Task: estimate the r2SCAN+rVV10 result for a neutral Y atom on Al's site in H-covered AlN(0001)-2×2 with N adatoms (simulation cell of area 1.00 nm²) (remark: this method missed its lab check).
Answer: segregation energy from the fifth atomic layer to the top atomic layer (a covered site) (negative if favourable) -0.12 eV, segregation energy from the fifth atomic layer to the top atomic layer (a site that bears an adatom) (negative if favourable) -2.31 eV and segregation energy from the fifth atomic layer to the third atomic layer (negative if favourable) -1.85 eV

Task: estimate the HSE06-D3(BJ)//r2SCAN+rVV10 result for a neutral Al atom on Ga's site in H-covered GaN(0001)-2×2 with N adatoms (1.05 nm² cell) (remark: r2SCAN+rVV10 missed its lab check).
Answer: segregation energy from the fifth atomic layer to the top atomic layer (a covered site) (negative if favourable) 0.42 eV, segregation energy from the fifth atomic layer to the top atomic layer (a site that bears an adatom) (negative if favourable) 0.22 eV and fifth-to-third atomic layer segregation energy ΔE_seg (negative when energetically favored) -0.02 eV

Task: estimate the HSE06-D3(BJ)//r2SCAN+rVV10 result for a neutral Si atom on Ga's site in GaN (0001) growth surface, 2×2, with N adatoms and H surface coverage (surface supercell of 1.05 nm²) (remark: r2SCAN+rVV10 missed its lab check; the polar slab has an unscreened field).
Answer: segregation energy from the fifth atomic layer to the top atomic layer (a covered site) (negative if favourable) -0.43 eV, segregation energy from the fifth atomic layer to the top atomic layer (a site that bears an adatom) (negative if favourable) 0.35 eV and fifth-to-third atomic layer segregation energy ΔE_seg (negative when energetically favored) -0.38 eV